Computed values

r2SCAN predicts that hafnium titanium silicide (HfTi₇Si₈) [Pm] has a ΔEf of -0.80 eV/atom. PBE gives TiTaSiGe [Pmmn] a ΔEf of -0.34 eV/atom. r2SCAN predicts that spinel Y₂MgS₄ (remark: doubtful: it includes the strain energy of another functional's geometry) has a ΔEf of -2.20 eV/atom. r2SCAN+D3(BJ) predicts that a freestanding sheet of alpha-As₂Se₃ (1-layer-thick film) has a ΔEf of -0.03 eV/atom. r2SCAN gives strontium ruthenium tin oxide (Sr₂RuSnO₆) [I4/m] (remark: doubtful: it includes the strain energy of another functional's geometry) a ΔEf of -2.25 eV/atom. MACE-MPA-0 (machine-learned potential) predicts that a freestanding sheet of Na₂ReI₄Br₂ has a ΔEf of -0.81 eV/atom. LAK predicts that yttrium tantalum niobium oxide (Y₂TaNbO₈) [C2] (remark: doubtful: it includes the strain energy of another functional's geometry) has a ΔEf of -3.56 eV/atom. SevenNet-0 (machine-learned potential) gives magnesium zinc oxide (MgZnO₂) [P4/mmm] a ΔEf of -2.04 eV/atom. PBEsol gives Tl₂Ga₂SeTeS₂ [Pma2] a ΔEf of -0.50 eV/atom. PBE gives gallium aluminum oxide (GaAlO₃) [R32] (remark: doubtful: it includes the strain energy of another functional's geometry) a ΔEf of -2.37 eV/atom. PET-OMat-S (machine-learned potential) gives CuNiSn₈ intermetallic [C222] a ΔEf of -0.05 eV/atom. SevenNet-0 (machine-learned potential) predicts that tin silicide (SnSi₃) [P3m1] has a ΔEf of 0.13 eV/atom. PBEsol gives β-ZrSi [Cmcm] a ΔEf of -1.03 eV/atom. When ZrSi (phase not stated) is measured, the formation enthalpy is -0.80224 eV/atom (298 K). r2SCAN gives Li₃Ag intermetallic [Fm-3m] (remark: doubtful: it includes the strain energy of another functional's geometry) a ΔEf of -0.11 eV/atom. LAK predicts that lithium copper oxide (LiCuO₂) [C2/m] (remark: doubtful: it includes the strain energy of another functional's geometry) has a ΔEf of -1.36 eV/atom. PET-OMat-S (machine-learned potential) predicts that tantalum vanadium niobium nitride (TaVNbN₃) [P3] has a ΔEf of -1.07 eV/atom.